Calculations on a slab cut parallel to the (110) plane of Zr2NbAg (about 7 Å thick, with Cd for the outermost Ag) with hybrid DFT (HSE06) yield a work function Φ of 4.29 eV.
Calculations on the (100) surface of V2O3 [C2/m] (5.0 Å film) with DFT (PBEsol) yield a work function Φ of 5.00 eV. Measurements on V2O3 (R-3c) find a work function of 4.9 eV (photoemission spectroscopy).
Calculations on the (001) face of Zn2ZrGe2 [Cmcm] (9.5 Å film) with hybrid DFT (HSE06) yield a work function Φ of 4.50 eV.
Calculations on the (11-20) face of Y4Ag2InGa [R-3m] (7.7 Å film) with DFT (LDA) yield a work function Φ of 3.94 eV.
Calculations on a slab cut parallel to the (100) plane of YAuCuSi2 (about 10 Å thick, with Pd for the outermost Au) with hybrid DFT (HSE06) yield a work function Φ of 4.33 eV.
Calculations on the (010) face of Fe4ZnGa [C2/m] (6.0 Å film) with DFT (r2SCAN) yield a work function Φ of 4.71 eV.
Calculations on the (100) face of HfZrBi [Pnma] (11.2 Å film) with DFT (r2SCAN) yield a work function Φ of 3.17 eV.
With PBEsol+SOC, we obtain for the (0001) face of Ni3Sn-type UPt3 (5.0 Å film) (remark: doubtful) a work function Φ of 4.60 eV.